Q: What does r2SCAN ΔSCF give for As substituting for Ge (AsGe) in rutile GeO₂ (charge -1, atom: As with 6 O at 2.02 to 2.03 Å, part of the defect) (remark: such values missed their lab check)?
A: The core-level As 3d binding-energy shift (relative to As on Ge's site at charge +1) is -2.97 eV, the initial-state part of the As 3d shift (relative to As on Ge's site at charge +1) is -3.22 eV and the final-state (screening) part of the As 3d shift (relative to As on Ge's site at charge +1) is 0.25 eV.